DFT results

formula; case; method; remark; result
capacitor at V = 0 (film: wurtzite AlN (0001), both electrodes: NiSi2 (111) with Si termination); 8 cation planes thick, fluorite-type NiSi2 strained to fit the film, abrupt single-domain model; LDA on r2SCAN+rVV10 geometries; "the same calculation in HSE06 missed its lab check; the electrode is strained by up to 5.8%; an electrode reconstructed"; "conduction-band offset from the electrode Fermi level (P away from the interface) 1.54 eV; electron SBH at the interface on the head side of the polarization vector 2.42 eV; φBp at the interface where P points from the electrode into the film 2.81 eV; Schottky barrier for holes ΦBp (P toward the contact) 1.93 eV"
polar Pca2_1 HfO2(001) slab between the W faces of two WN(0001) electrodes shorted together; 8 cation planes thick, NiAs-type WN strained to fit the film, abrupt single-domain model, polarization counted from cubic fluorite; LDA on r2SCAN+rVV10 geometries; "the same calculation in HSE06 missed its lab check; the electrode is strained by up to 6.7%"; "conduction-band offset from the electrode Fermi level (P away from the interface) 1.32 eV; electron SBH at the interface on the head side of the polarization vector 1.70 eV; φBp at the interface where P points from the electrode into the film 2.99 eV; Schottky barrier for holes ΦBp (P toward the contact) 2.61 eV"
wurtzite-type AlN(0001) layer contacted on both sides by grounded IrAl(110) electrodes; 8 cation planes thick, CsCl-type IrAl strained to fit the film, abrupt single-domain model; LDA on r2SCAN+rVV10 geometries; "the same calculation in HSE06 missed its lab check; the electrode is strained by up to 5.8%; sensitive to the k-mesh"; "conduction-band offset from the electrode Fermi level (P away from the interface) 2.68 eV; electron SBH at the interface on the head side of the polarization vector 2.65 eV; φBp at the interface where P points from the electrode into the film 1.65 eV; Schottky barrier for holes ΦBp (P toward the contact) 1.67 eV"
polar Pca2_1 Hf0.5Zr0.5O2(001) slab between the N faces of two WN(0001) electrodes shorted together; 8 cation planes thick, ordered alloy, NiAs-type WN strained to fit the film, abrupt single-domain model, polarization counted from cubic fluorite; LDA on r2SCAN+rVV10 geometries; "the same calculation in HSE06 missed its lab check; the electrode is strained by up to 7.2%; the relaxation didn't fully converge; an electrode reconstructed"; "conduction-band offset from the electrode Fermi level (P away from the interface) 1.13 eV; electron SBH at the interface on the head side of the polarization vector 2.44 eV; φBp at the interface where P points from the electrode into the film 2.90 eV; Schottky barrier for holes ΦBp (P toward the contact) 1.59 eV"
a shorted capacitor of polar (Pca21) HfO2 (111) between Cu(111) electrodes; 6 cation planes thick, fcc Cu strained to fit the film, abrupt single-domain model, polarization counted from cubic fluorite; HSE06 band edges on the r2SCAN+rVV10 line-up; "this method missed its lab check; the electrode is strained by up to 6.2%; an electrode reconstructed"; "conduction-band offset from the electrode Fermi level (P away from the interface) 2.30 eV; electron SBH at the interface on the head side of the polarization vector 2.14 eV; φBp at the interface where P points from the electrode into the film 3.81 eV; Schottky barrier for holes ΦBp (P toward the contact) 3.96 eV"
a shorted capacitor of polar (Pca21) Hf0.5Zr0.5O2 (001) between Ta(001) electrodes; 8 cation planes thick, ordered alloy, bcc Ta strained to fit the film, abrupt single-domain model, polarization counted from cubic fluorite; PBEsol on r2SCAN+rVV10 geometries; the same calculation in HSE06 missed its lab check; "conduction-band offset from the electrode Fermi level (P away from the interface) 1.15 eV; electron SBH at the interface on the head side of the polarization vector 0.84 eV; φBp at the interface where P points from the electrode into the film 2.88 eV; Schottky barrier for holes ΦBp (P toward the contact) 3.19 eV"
ferroelectric Pca2_1 Hf0.5Zr0.5O2(001) film sandwiched between Mo(110) electrodes under short-circuit conditions; 8 cation planes thick, ordered alloy, bcc Mo strained to fit the film, abrupt single-domain model, polarization counted from cubic fluorite, with 1/2 O added and 1/2 H added for each outermost cation at its top interface, polarized toward the top interface; PBEsol with a finer k-mesh on r2SCAN+rVV10 geometries; the same calculation in HSE06 missed its lab check; "conduction-band offset from the electrode Fermi level (P away from the interface) 1.38 eV; electron SBH at the interface on the head side of the polarization vector 1.26 eV; φBp at the interface where P points from the electrode into the film 2.66 eV; Schottky barrier for holes ΦBp (P toward the contact) 2.78 eV"
ferroelectric Pca2_1 Hf0.5Zr0.5O2(001) film sandwiched between W(110) electrodes under short-circuit conditions; 8 cation planes thick, ordered alloy, bcc W strained to fit the film, abrupt single-domain model, polarization counted from cubic fluorite, with 1/2 O added and 1/2 H added for each outermost cation at its top interface, polarized toward the top interface; PBEsol with a finer k-mesh on r2SCAN+rVV10 geometries; the same calculation in HSE06 missed its lab check; "conduction-band offset from the electrode Fermi level (P away from the interface) 1.32 eV; electron SBH at the interface on the head side of the polarization vector 1.40 eV; φBp at the interface where P points from the electrode into the film 2.72 eV; Schottky barrier for holes ΦBp (P toward the contact) 2.65 eV"
capacitor at V = 0 (film: wurtzite Al0.67Sc0.33N (0001), both electrodes: TaN (111) with N termination); 8 cation planes thick, ordered alloy with zigzag chains of the rarer cation, rock-salt TaN strained to fit the film, abrupt single-domain model; r2SCAN+rVV10; "the same calculation in HSE06 missed its lab check; the electrode is strained by up to 5.4%; an electrode reconstructed"; "conduction-band offset from the electrode Fermi level (P away from the interface) 1.34 eV; electron SBH at the interface on the head side of the polarization vector 1.29 eV; φBp at the interface where P points from the electrode into the film 2.00 eV; Schottky barrier for holes ΦBp (P toward the contact) 2.05 eV"
a shorted capacitor of wurtzite AlN (0001) between Ti-ended TiN(111) electrodes; 10 cation planes thick, rock-salt TiN strained to fit the film, abrupt single-domain model; PBEsol on r2SCAN+rVV10 geometries; "the same calculation in HSE06 missed its lab check; sensitive to spin"; "conduction-band offset from the electrode Fermi level (P away from the interface) 1.81 eV; electron SBH at the interface on the head side of the polarization vector 2.12 eV; φBp at the interface where P points from the electrode into the film 2.42 eV; Schottky barrier for holes ΦBp (P toward the contact) 2.11 eV"
a shorted capacitor of wurtzite Al0.67Sc0.33N (0001) between Pd(111) electrodes; 8 cation planes thick, ordered alloy with zigzag chains of the rarer cation, fcc Pd strained to fit the film, abrupt single-domain model; self-consistent HSE06 on r2SCAN+rVV10 geometries; "the same calculation in HSE06 missed its lab check; a hybrid is unreliable in the metal"; "conduction-band offset from the electrode Fermi level (P away from the interface) 2.56 eV; electron SBH at the interface on the head side of the polarization vector 2.27 eV; φBp at the interface where P points from the electrode into the film 1.58 eV; Schottky barrier for holes ΦBp (P toward the contact) 1.87 eV"
polar orthorhombic HfO2(001) thin film (space group Pca2_1) with cobalt-terminated CoSi2(001) top and bottom electrodes shorted together; 8 cation planes thick, fluorite-type CoSi2 strained to fit the film, abrupt single-domain model, polarization counted from cubic fluorite; LDA on r2SCAN+rVV10 geometries; "the same calculation in HSE06 missed its lab check; the electrode is strained by up to 5.6%"; "conduction-band offset from the electrode Fermi level (P away from the interface) 1.63 eV; electron SBH at the interface on the head side of the polarization vector 2.74 eV; φBp at the interface where P points from the electrode into the film 2.73 eV; Schottky barrier for holes ΦBp (P toward the contact) 1.63 eV"
ferroelectric Pca2_1 ZrO2(001) film sandwiched between W(110) electrodes under short-circuit conditions; 8 cation planes thick, bcc W strained to fit the film, abrupt single-domain model, polarization counted from cubic fluorite; TASK on r2SCAN+rVV10 geometries; the same calculation in HSE06 missed its lab check; "conduction-band offset from the electrode Fermi level (P away from the interface) 1.97 eV; electron SBH at the interface on the head side of the polarization vector 2.12 eV; φBp at the interface where P points from the electrode into the film 3.16 eV; Schottky barrier for holes ΦBp (P toward the contact) 3.00 eV"
polar tetragonal (P4mm) BaTiO3(001) slab between the (001) faces of two short-circuited platinum electrodes; 17 cation planes thick, ending in TiO2, fcc Pt strained to fit the film, abrupt single-domain model; spin-polarized r2SCAN+rVV10 on geometries relaxed without spin; "the same calculation in HSE06 missed its lab check; carriers spilled into the film in r2SCAN+rVV10, so barriers and fields reflect a pinned band edge, not the interface"; "conduction-band offset from the electrode Fermi level (P away from the interface) 0.31 eV; electron SBH at the interface on the head side of the polarization vector -0.29 eV; φBp at the interface where P points from the electrode into the film 1.90 eV; Schottky barrier for holes ΦBp (P toward the contact) 2.50 eV"
a shorted capacitor of tetragonal (P42/nmc) HfO2 (100) between W(110) electrodes; 8 cation planes thick, clamped to the polar phase's lattice, pseudocubic indices, fourfold axis in the plane along the polar phase's long axis, bcc W strained to fit the film, abrupt single-domain model; r2SCAN+rVV10; the same calculation in HSE06 missed its lab check; "electron barrier height averaged over both interfaces 1.42 eV; hole barrier height averaged over both interfaces 3.73 eV"
wurtzite Al0.67Sc0.33N(0001) film sandwiched between two Pt(111) electrodes under short-circuit boundary conditions; 6 cation planes thick, ordered alloy with zigzag chains of the rarer cation, fcc Pt strained to fit the film, abrupt single-domain model; RPBE on r2SCAN+rVV10 geometries; "the same calculation in HSE06 missed its lab check; the film is so thin that its interfaces distort its middle"; "conduction-band offset from the electrode Fermi level (P away from the interface) 1.77 eV; electron SBH at the interface on the head side of the polarization vector 1.96 eV; φBp at the interface where P points from the electrode into the film 1.24 eV; Schottky barrier for holes ΦBp (P toward the contact) 1.05 eV"
a shorted capacitor of tetragonal (P4mm) BaTiO3 (001) between RuO2-ended SrRuO3(001) electrodes; 13 cation planes thick, ending in BaO, cubic perovskite SrRuO3 strained to fit the film, abrupt single-domain model; r2SCAN+rVV10; "the same calculation in HSE06 missed its lab check; sensitive to spin"; "conduction-band offset from the electrode Fermi level (P away from the interface) 0.98 eV; electron SBH at the interface on the head side of the polarization vector 0.43 eV; φBp at the interface where P points from the electrode into the film 1.22 eV; Schottky barrier for holes ΦBp (P toward the contact) 1.77 eV"
polar tetragonal (P4mm) BaTiO3(001) slab between the (001) faces of two short-circuited silver electrodes; 17 cation planes thick, ending in BaO, fcc Ag strained to fit the film, abrupt single-domain model; HSE06 band edges on the r2SCAN+rVV10 line-up; "this method missed its lab check; sensitive to the k-mesh"; "conduction-band offset from the electrode Fermi level (P away from the interface) 1.64 eV; electron SBH at the interface on the head side of the polarization vector 0.88 eV; φBp at the interface where P points from the electrode into the film 1.67 eV; Schottky barrier for holes ΦBp (P toward the contact) 2.43 eV"
ferroelectric Pca2_1 Hf0.5Zr0.5O2(111) film sandwiched between Ru(0001) electrodes under short-circuit conditions; 10 cation planes thick, ordered alloy, hcp Ru strained to fit the film, abrupt single-domain model, polarization counted from cubic fluorite; PBEsol with a finer k-mesh on r2SCAN+rVV10 geometries; the same calculation in HSE06 missed its lab check; "conduction-band offset from the electrode Fermi level (P away from the interface) 1.56 eV; electron SBH at the interface on the head side of the polarization vector 1.76 eV; φBp at the interface where P points from the electrode into the film 2.46 eV; Schottky barrier for holes ΦBp (P toward the contact) 2.26 eV"
wurtzite Al0.86Sc0.14N(0001) film sandwiched between two Mo(111) electrodes under short-circuit boundary conditions; 8 cation planes thick, ordered alloy with zigzag chains of the rarer cation, bcc Mo strained to fit the film, abrupt single-domain model; PBEsol with a finer k-mesh on r2SCAN+rVV10 geometries; "the same calculation in HSE06 missed its lab check; the electrode is strained by up to 5.8%"; "conduction-band offset from the electrode Fermi level (P away from the interface) 1.44 eV; electron SBH at the interface on the head side of the polarization vector 1.20 eV; φBp at the interface where P points from the electrode into the film 1.93 eV; Schottky barrier for holes ΦBp (P toward the contact) 2.18 eV"
a shorted capacitor of wurtzite GaN (0001) between Ru(0001) electrodes; 8 cation planes thick, hcp Ru strained to fit the film, abrupt single-domain model; LDA on r2SCAN+rVV10 geometries; "the same calculation in HSE06 missed its lab check; in GaN, electron barriers came out too high and hole barriers too low"; "conduction-band offset from the electrode Fermi level (P away from the interface) 0.77 eV; electron SBH at the interface on the head side of the polarization vector 1.30 eV; φBp at the interface where P points from the electrode into the film 1.18 eV; Schottky barrier for holes ΦBp (P toward the contact) 0.65 eV"
polar tetragonal (P4mm) PbTiO3(001) slab between the (001) faces of two short-circuited platinum electrodes; 17 cation planes thick, ending in PbO, at -3% biaxial strain, fcc Pt strained to fit the film, abrupt single-domain model; RPBE on r2SCAN+rVV10 geometries; the same calculation in HSE06 missed its lab check; "conduction-band offset from the electrode Fermi level (P away from the interface) 1.51 eV; electron SBH at the interface on the head side of the polarization vector 0.75 eV; φBp at the interface where P points from the electrode into the film 0.31 eV; Schottky barrier for holes ΦBp (P toward the contact) 1.07 eV"
ferroelectric Pca2_1 HfO2(001) film sandwiched between Nb(110) electrodes under short-circuit conditions; 8 cation planes thick, bcc Nb strained to fit the film, abrupt single-domain model, polarization counted from cubic fluorite; RPBE on r2SCAN+rVV10 geometries; the same calculation in HSE06 missed its lab check; "conduction-band offset from the electrode Fermi level (P away from the interface) 1.41 eV; electron SBH at the interface on the head side of the polarization vector 1.64 eV; φBp at the interface where P points from the electrode into the film 3.19 eV; Schottky barrier for holes ΦBp (P toward the contact) 2.95 eV"
t-PbTiO3(001) (space group P4mm) between Ir-terminated IrAl(001) electrodes in short circuit; 16 cation planes thick, ending in TiO2 below and PbO above, CsCl-type IrAl strained to fit the film, abrupt single-domain model, polarized away from the top interface; PBEsol on r2SCAN+rVV10 geometries; "the same calculation in HSE06 missed its lab check; the electrode is strained by up to 8.3%; carriers spilled into the film in r2SCAN+rVV10, so barriers and fields reflect a pinned band edge, not the interface"; "conduction-band offset from the electrode Fermi level (P away from the interface) 0.54 eV; electron SBH at the interface on the head side of the polarization vector -0.24 eV; φBp at the interface where P points from the electrode into the film 1.12 eV; Schottky barrier for holes ΦBp (P toward the contact) 1.91 eV"
polar Pca2_1 Hf0.5Zr0.5O2(001) slab between the Ti faces of two TiC(111) electrodes shorted together; 8 cation planes thick, ordered alloy, rock-salt TiC strained to fit the film, abrupt single-domain model, polarization counted from cubic fluorite; r2SCAN+rVV10; "the same calculation in HSE06 missed its lab check; the film became distorted at an interface"; "conduction-band offset from the electrode Fermi level (P away from the interface) 0.74 eV; electron SBH at the interface on the head side of the polarization vector 0.47 eV; φBp at the interface where P points from the electrode into the film 3.84 eV; Schottky barrier for holes ΦBp (P toward the contact) 4.11 eV"
a shorted capacitor of wurtzite Al0.67Sc0.33N (0001) between Zr-ended ZrN(111) electrodes; 8 cation planes thick, ordered alloy with zigzag chains of the rarer cation, rock-salt ZrN strained to fit the film, abrupt single-domain model; RPBE on r2SCAN+rVV10 geometries; "the same calculation in HSE06 missed its lab check; a band edge may be pinned at the Fermi level"; "conduction-band offset from the electrode Fermi level (P away from the interface) 0.70 eV; electron SBH at the interface on the head side of the polarization vector 0.29 eV; φBp at the interface where P points from the electrode into the film 2.16 eV; Schottky barrier for holes ΦBp (P toward the contact) 2.57 eV"
a shorted capacitor of wurtzite Al0.67Sc0.33N (0001) between Ti-ended TiN(111) electrodes; 8 cation planes thick, ordered alloy with zigzag chains of the rarer cation, rock-salt TiN strained to fit the film, single domain, with 1/3 N added for each outermost cation at its top interface, polarized toward the top interface; TASK on r2SCAN+rVV10 geometries; "the same calculation in HSE06 missed its lab check; the electrode is strained by up to 5.6%"; "conduction-band offset from the electrode Fermi level (P away from the interface) 0.91 eV; electron SBH at the interface on the head side of the polarization vector 1.99 eV; φBp at the interface where P points from the electrode into the film 3.10 eV; Schottky barrier for holes ΦBp (P toward the contact) 2.02 eV"
a shorted capacitor of wurtzite AlN (0001) between Nb-ended NbN(111) electrodes; 8 cation planes thick, rock-salt NbN strained to fit the film, abrupt single-domain model; HSE06 band edges on the r2SCAN+rVV10 line-up; "this method missed its lab check; an electrode reconstructed"; "conduction-band offset from the electrode Fermi level (P away from the interface) 2.87 eV; electron SBH at the interface on the head side of the polarization vector 2.34 eV; φBp at the interface where P points from the electrode into the film 2.79 eV; Schottky barrier for holes ΦBp (P toward the contact) 3.31 eV"
polar orthorhombic Hf0.5Zr0.5O2(001) thin film (space group Pca2_1) with silicon-terminated MoSi2(001) top and bottom electrodes shorted together; 8 cation planes thick, ordered alloy, tetragonal MoSi2 strained to fit the film, abrupt single-domain model, polarization counted from cubic fluorite; RPBE on r2SCAN+rVV10 geometries; the same calculation in HSE06 missed its lab check; "conduction-band offset from the electrode Fermi level (P away from the interface) 1.36 eV; electron SBH at the interface on the head side of the polarization vector 2.01 eV; φBp at the interface where P points from the electrode into the film 2.82 eV; Schottky barrier for holes ΦBp (P toward the contact) 2.16 eV"
capacitor at V = 0 (film: wurtzite Zn0.67Mg0.33O (0001), both electrodes: TiN (111) with Ti termination); 8 cation planes thick, ordered alloy with zigzag chains of the rarer cation, rock-salt TiN strained to fit the film, single domain; HSE06 band edges on the r2SCAN+rVV10 line-up; "this method missed its lab check; the electrode is strained by up to 6.1%; an interface reacted; carriers spilled into the film in r2SCAN+rVV10, so barriers and fields reflect a pinned band edge, not the interface"; "conduction-band offset from the electrode Fermi level (P away from the interface) -0.82 eV; electron SBH at the interface on the head side of the polarization vector 0.79 eV; φBp at the interface where P points from the electrode into the film 4.25 eV; Schottky barrier for holes ΦBp (P toward the contact) 2.64 eV"
a shorted capacitor of wurtzite AlN (0001) between Mo(111) electrodes; 8 cation planes thick, bcc Mo strained to fit the film, abrupt single-domain model; PBEsol with a finer k-mesh on r2SCAN+rVV10 geometries; "the same calculation in HSE06 missed its lab check; an electrode reconstructed"; "conduction-band offset from the electrode Fermi level (P away from the interface) 2.34 eV; electron SBH at the interface on the head side of the polarization vector 2.33 eV; φBp at the interface where P points from the electrode into the film 1.88 eV; Schottky barrier for holes ΦBp (P toward the contact) 1.89 eV"
polar Pca2_1 Hf0.5Zr0.5O2(001) slab between the B faces of two ZrB2(0001) electrodes shorted together; 8 cation planes thick, ordered alloy, AlB2-type ZrB2 strained to fit the film, abrupt single-domain model, polarization counted from cubic fluorite; TASK on r2SCAN+rVV10 geometries; the same calculation in HSE06 missed its lab check; "conduction-band offset from the electrode Fermi level (P away from the interface) 2.35 eV; electron SBH at the interface on the head side of the polarization vector 2.81 eV; φBp at the interface where P points from the electrode into the film 3.03 eV; Schottky barrier for holes ΦBp (P toward the contact) 2.58 eV"